DFT results

[r2SCAN] cubic Ag₂Na (space group Fd3̄m, cubic): Ag-4d N(E_F) per eV per Ag atom = 0.036
[r2SCAN] cubic Co₄PdSe₈ (space group F4̄3m, cubic): Co-3d N(E_F) per eV per Co atom = 0.41, Pd-4d N(E_F) per eV per Pd atom = 0.56, Se-4p N(E_F) per eV per Se atom = 0.33
[r2SCAN] tetragonal GdPRu₂Si (space group I4mm, tetragonal): Gd-5d N(E_F) per eV per Gd atom = 0.41, Gd-4f N(E_F) per eV per Gd atom = 0.041, Ru-4d N(E_F) per eV per Ru atom = 0.35, Si-3p N(E_F) per eV per Si atom = 0.11, P-3p N(E_F) per eV per P atom = 0.11
[r2SCAN] tetragonal Ge₂MgNi₂ (space group I4/mmm, tetragonal): Ni-3d N(E_F) per eV per Ni atom = 0.67, Ge-4s N(E_F) per eV per Ge atom = 0.044, Ge-4p N(E_F) per eV per Ge atom = 0.42